| formula | symmetry | functional | result | experiment |
|---|---|---|---|---|
| monoclinic CaLuHf2N4 | #10 | r²SCAN | density 10.38 g/cm³; energy above competing phases 10 meV/atom; cohesive energy 6.71 eV/atom; states at Fermi level 0.14 per eV per atom | - |
| orthorhombic OsP2 | #64 | rev-vdW-DF2 | density 9.61 g/cm³; states at Fermi level 0.03 per eV per atom | OsP2 (loellingite, Pnnm): density = 9.531 g/cm³ (298 K) |